compound; system; theory; remark; shortest As-Ni bond length between adsorbate and surface [Å]
AsH3 adsorbate on the clean (111) surface of nickel; not dissociated, surface concentration 1.20E14 cm-2; RPBE; at best metastable, as a reacted form is lower in r2SCAN+rVV10; 2.32